[PBEsol on r²SCAN geometries] Al in Fm3̄m, antimony on the aluminum sublattice at the γ_us configuration for (111) slip by 1/6[112̄] (remark: not checked against measurements): segregation energy at the site closest to the fault plane (negative = bound) = -0.182 eV
[DFT (r2SCAN)] Cu in Fm3̄m, gallium on the copper sublattice at the γ_us configuration for (110) slip by 1/2[11̄0] (remark: not checked against measurements): segregation energy at the site closest to the fault plane (negative = bound) = -0.097 eV
[PBEsol on r²SCAN geometries] Ru in P6₃/mmc, rhenium on the ruthenium sublattice at the γ_us configuration for (0001) slip by 1/3[11̄00] (remark: not checked against measurements; the reference site may not be converged): segregation energy at the site closest to the fault plane (negative = bound) = 0.043 eV, minimum segregation energy among sites near the fault, negative if attractive = -0.043 eV
[PBEsol on r²SCAN geometries] Al₃Sc in Pm3̄m, Ti substituting for Sc at the (111) coherent twin boundary (remark: not checked against measurements; the reference site may not be converged): segregation energy at the site closest to the fault plane (negative = bound) = 0.037 eV, minimum segregation energy among sites near the fault, negative if attractive = 0.028 eV
[DFT (r2SCAN)] GaN in P6₃mc, Si replacing N at the I_1 fault, (0001) plane,, q = -1 (remark: not checked against measurements): dopant segregation energy at the site closest to the fault plane, taken from the side of the polar fault with the lower dopant energy, negative values meaning segregation is favored = -0.068 eV
[RPBE on r²SCAN geometries] MoSi₂ in I4/mmm, substitutional Ni on the Mo site at a stacking fault on the (110) plane, one half-crystal displaced by 1/4[11̄1] relative to the other (remark: not checked against measurements): segregation energy at the site closest to the fault plane (negative = bound) = 0.501 eV, minimum segregation energy among sites near the fault, negative if attractive = -0.159 eV
[PBEsol on r²SCAN geometries] ZnSe in F-43m, Cu on Zn's site at the intrinsic stacking fault on (111), charge -1 (remark: not checked against measurements): dopant segregation energy at the site closest to the fault plane, taken from the side of the polar fault with the lower dopant energy, negative values meaning segregation is favored = 0.030 eV, minimum segregation energy over sites near the planar fault, for the side of the polar fault on which the defect has the lower energy, negative if bound to the fault = 0.012 eV
[RPBE on rescaled rev-vdW-DF2 geometries] C in place of one Sc atom in the top plane of the Sc-terminated ScSi(010) surface, axes c < a < b, C relaxes off the site (remark: the same calculation in rev-vdW-DF2 missed its lab check on pure metals; reference state: run without spin, though it may be magnetic; reference state: metastable, as the impurity lies lower away from the site): segregation energy E_seg with respect to the same type of site at a depth of 4.8 Å (negative if this site is favoured) = -1.40 eV
[BEEF-vdW on rescaled rev-vdW-DF2 geometries] N in place of one Ti atom 2.2 Å below the TiN(100) surface, N moves off-site on relaxation (remark: the same calculation in rev-vdW-DF2 missed its lab check on pure metals; reference state: run without spin, though it may be magnetic): segregation energy E_seg with respect to the same type of site at a depth of 4.2 Å (negative if this site is favoured) = -2.46 eV
[rev-vdW-DF2] Mn substituting for one Ta atom in the first layer of the Ta(110) surface (remark: this method missed its lab check on pure metals; a lower magnetic state may have been missed; reference state: a lower magnetic state may have been missed): segregation energy E_seg with respect to the same type of site at a depth of 4.6 Å (negative if this site is favoured) = 0.12 eV
[DFT (r2SCAN)] Nb in Im3̄m, rhenium on the niobium sublattice at the γ_us configuration for (110) slip by 1/2[11̄1] (remark: not checked against measurements): segregation energy at the site closest to the fault plane (negative = bound) = 0.349 eV, minimum segregation energy among sites near the fault, negative if attractive = -0.005 eV, Δγ per 1% of sites (dilute random solution estimate) = 17.8 mJ/m²
[DFT (r2SCAN)] TeZn in F4̄3m, He interstitial at the (111) ISF, q = 0 (remark: not checked against measurements): ΔE_seg, most favourable site in the fault, negative values favouring segregation = -0.099 eV
[HSE06 on r²SCAN geometries (VASP)] CSi in P6₃mc, one Hf atom replacing Si at a (6,2) stacking fault (double Shockley type) on the (0001) plane, 4H polytype, Zhdanov notation read towards the Si face, charge state 0 (remark: not checked against measurements): ΔE_seg = E(site nearest fault plane) − E(bulk cubic site) = 0.202 eV, E_seg at the lowest-energy site near the fault (referenced to the cubic site in the bulk, negative means bound) = 0.193 eV
[HSE06 on r²SCAN geometries] AlN in P63mc, Fe on Al's site at the prismatic stacking fault on (11-20), with a shift of 1/2[1-101], charge 0 (remark: not checked against measurements): segregation energy at the site closest to the fault plane (negative = bound) = -0.151 eV
[HSE06 on r²SCAN geometries (VASP)] GaP in F4̄3m, substitutional Sb on the Ga site at the (111) intrinsic stacking fault, q = 0 (remark: not checked against measurements): segregation energy at the site closest to the fault plane (negative = bound) = -0.264 eV
[rev-vdW-DF2] one germanium atom incorporated on the zirconium sublattice of ZrSi₂ at 1.1 Å below the silicon-terminated (021) face, axes c < a < b, Ge relaxes off the site (remark: this method missed its lab check on pure metals; metastable, as a structure with a displaced host atom lies lower; reference state: metastable, as a structure with a displaced host atom lies lower): segregation energy E_seg with respect to the same type of site at a depth of 4.6 Å (negative if this site is favoured) = -1.20 eV
[HSE06 on r²SCAN geometries (VASP)] Ge in Fd3̄m, substitutional Sb on the Ge site at the (111) intrinsic stacking fault, q = 0, including its carrier, as in heavily doped material (remark: not checked against measurements; the cell has little or no gap): segregation energy at the site closest to the fault plane (negative = bound) = -0.070 eV
[RPBE on r²SCAN geometries] Ag in Fm-3m, Re on Ag's site at the top of the slip by 1/6[11-2] on (111) (remark: not checked against measurements): segregation energy at the site closest to the fault plane (negative = bound) = 0.076 eV, minimum segregation energy among sites near the fault, negative if attractive = 0.001 eV
[DFT (r2SCAN)] AsIn in F4̄3m, Be substituting for In at the (111) coherent twin boundary, rotational twin, defect charge q = -1 (remark: not checked against measurements): dopant segregation energy at the site closest to the fault plane, taken from the side of the polar fault with the lower dopant energy, negative values meaning segregation is favored = 0.038 eV, minimum segregation energy over sites near the planar fault, for the side of the polar fault on which the defect has the lower energy, negative if bound to the fault = 0.001 eV
[rev-vdW-DF2] Hf substituting for one Co atom at a depth of 3.0 Å in Co/Si-terminated CoSi(100) (remark: this method missed its lab check on pure metals): segregation energy E_seg with respect to the same type of site at a depth of 4.3 Å (negative if this site is favoured) = -1.01 eV
[RPBE on r²SCAN geometries] W in Im3̄m, germanium on the tungsten sublattice at the γ_us configuration for (110) slip by 1/2[11̄1] (remark: not checked against measurements): segregation energy at the site closest to the fault plane (negative = bound) = -0.923 eV
[HSE06 on r²SCAN geometries] BN in F4̄3m, As substituting for N at the (111) coherent twin boundary, rotational twin, defect charge q = 0 (remark: not checked against measurements): segregation energy at the site closest to the fault plane (negative = bound) = -0.167 eV
[RPBE on r²SCAN geometries] AlNi in Pm3̄m, substitutional Si on the Ni sublattice at an anti-phase boundary on (110), R = 1/2[11̄1], after in-plane sliding away from the ideal structure (remark: not checked against measurements): segregation energy at the site closest to the fault plane (negative = bound) = -0.667 eV
[DFT (r2SCAN)] Rh in Fm3̄m, substitutional Ge on the Rh site at the (111) intrinsic stacking fault (remark: not checked against measurements): segregation energy at the site closest to the fault plane (negative = bound) = -0.114 eV
[r²SCAN+rVV10 on rescaled rev-vdW-DF2 geometries] one antimony atom incorporated on the iridium sublattice of IrSi at 0.6 Å below the silicon-terminated (011) face, b < a < c setting, Sb relaxes off-site (remark: the same calculation in rev-vdW-DF2 missed its lab check on pure metals; metastable, as the impurity lies lower away from the site; reference state: a whole plane shifted sideways, so it may depend on the slab's size; reference state: metastable, as a structure with a displaced host atom lies lower): segregation energy E_seg with respect to the same type of site at a depth of 3.5 Å (negative if this site is favoured) = -2.38 eV
[DFT (r2SCAN)] Si₂W in I4/mmm, substitutional Hf on the W site at a stacking fault on the (110) plane, one half-crystal displaced by 1/4[11̄1] relative to the other (remark: not checked against measurements): segregation energy at the site closest to the fault plane (negative = bound) = -0.276 eV
[PBEsol on rescaled r²SCAN geometries (VASP)] GaSb in F4̄3m, Cu_i at a (110) anti-phase boundary (APB), q = +1 (remark: not checked against measurements): ΔE_seg, most favourable site in the fault, negative values favouring segregation = -0.060 eV
[RPBE on r²SCAN geometries] AlRu in Pm3̄m, substitutional Cu on the Al sublattice at an anti-phase boundary on (112), R = 1/2[111̄], after in-plane sliding away from the ideal structure (remark: not checked against measurements): segregation energy at the site closest to the fault plane (negative = bound) = -0.719 eV
[RPBE on r²SCAN geometries] Mo in Im3̄m, osmium on the molybdenum sublattice at the γ_us configuration for (112) slip by 1/2[111̄] (remark: not checked against measurements): segregation energy at the site closest to the fault plane (negative = bound) = -0.574 eV
[RPBE on r²SCAN geometries] Ir in Fm-3m, Se on Ir's site at the intrinsic stacking fault on (111) (remark: not checked against measurements; a lower structure may be missing): segregation energy at the site closest to the fault plane (negative = bound) = -0.369 eV
[RPBE on r²SCAN geometries] Ti in P6₃/mmc, phosphorus on the titanium sublattice at the γ_us configuration for (101̄0) slip by 1/3[1̄21̄0] (remark: not checked against measurements; the reference site may not be converged): segregation energy at the site closest to the fault plane (negative = bound) = 0.356 eV, minimum segregation energy among sites near the fault, negative if attractive = -0.389 eV
[r²SCAN (VASP)] AsGa in F4̄3m, Se_As at the (111) extrinsic stacking fault, q = +1 (remark: not checked against measurements; uncertain by about 0.005 eV from the potential step across the fault): dopant segregation energy at the site closest to the fault plane, taken from the side of the polar fault with the lower dopant energy, negative values meaning segregation is favored = -0.004 eV, minimum segregation energy over sites near the planar fault, for the side of the polar fault on which the defect has the lower energy, negative if bound to the fault = -0.024 eV